## InGaNAs (space group R3m, rhombohedral), point defect C_N, 14.3% C-doped
DFT (PBE) results
lattice constant a: 3.688 Å
lattice constant c: 19.98 Å
mean distance from the doped site to its 4 nearest neighbours: 2.155 Å
change in volume per atom: -0.883 %

## β-H2NiO2, 2D sheet, 4-layer
r2SCAN+rVV10 results
ionization energy: 2.83 eV